## cleavage of one H atom from adsorbed CH3NH to form CH2NH* and H* on the Sc/Si termination of ScSi(010) (axes chosen so that c < a < b)
optB88-vdW//rev-vdW-DF2 results
remark: not checked against measurements
reaction energy (each species adsorbed separately): 0.58 eV

## Zr_Hf at the 180° domain wall on (110) in polar orthorhombic Hf0.5Zr0.5O2 (space group Pca2_1), with the tetragonal pattern reversed and the polar layers in register, cations ordered in planes that alternate along c, charge 0, defect at (0.5, 0.5, 0) of the non-polar parent's cell, one defect per 74 Å² of wall, wall moving with oxygen crossing the cation plane
r2SCAN+rVV10 results
remark: not checked against measurements; depends on the cell's width
barrier for the wall to step through the defect (easier direction): 0.231 eV
barrier for the wall to step through the defect (harder direction): 0.266 eV
highest overall climb for the wall to pass the defect (easier direction): 0.273 eV
highest overall climb for the wall to pass the defect (harder direction): 0.273 eV
barrier for the same area of wall without the defect: 0.245 eV

## bare Mo(110), reaction MoO2Cl2 → MoOCl2* + O* at a full inhibitor layer of hexafluoroacetylacetone (enol) (bound by Hhfac → C5HO2F6* + ½ H2; 2.6 per nm²), 1.54 nm² cell
r2SCAN+rVV10 results
remark: other bonds change too; the inhibitors move aside, over an unknown barrier
Bader charge of the reacting O atom at the transition state: -1.12 e

## amorphous HfO2 surface with an OH density of 6.7 nm⁻², MoO2Cl2 adsorbed, 1.19 nm² periodic slab model
optB88-vdW//r2SCAN+rVV10 results
remark: not checked against measurements; one patch of a glass that a learned potential made
molecular adsorption energy (negative if bound): -1.70 eV

## a-InGaZnO4 at a low density of 5.24 g/cm³, Zn atom (bonded to 4 O at 1.91 to 2.22 Å), quenched structure 3, no defects
LAK on r2SCAN geometries results
remark: such values missed their lab check; a learned potential made the glass; the sign means little, as η is near 1
quadrupole coupling C_Q of ⁶⁷Zn: 31.9 MHz

## parallel-plate capacitor of wurtzite-type Al0.67Sc0.33N(0001) with both V(001) plates grounded, 8 cation planes thick, ordered alloy with zigzag chains of the rarer cation, bcc V strained to fit the film, single domain, planes counted from the interface that the polarization points away from
r2SCAN+rVV10 results
remark: not checked against measurements; the electrode is strained by up to 5.4%; an interface reacted
mean cation Bader charge in cation plane 7: 2.12 e
mean cation Bader charge in cation plane 8: 1.30 e

## pristine Cu(111), C atom (bonded to H and 2 C, and to Cu of the surface; one of 2 alike) of intact adsorbed benzaldehyde, coverage = 1.14/nm2
RPBE ΔSCF on r2SCAN+rVV10 geometries results
remark: not checked against measurements
core-level C 1s binding-energy shift (relative to C bonded to H and 2 C in gaseous benzaldehyde, 1.38 and 1.39 Å from its heavy neighbours, after adding the adsorbate-free surface's work function): -1.58 eV

## the gas-phase reaction AlMeCl2(NCMe) → AlMeCl2 + MeCN, NCMe: acetonitrile
PBE0-D3(BJ) results
remark: this method missed its lab check
bond dissociation enthalpy at 298 K: 99.9 kJ/mol
reaction entropy at 298 K and 1 bar: 133 J/(mol K)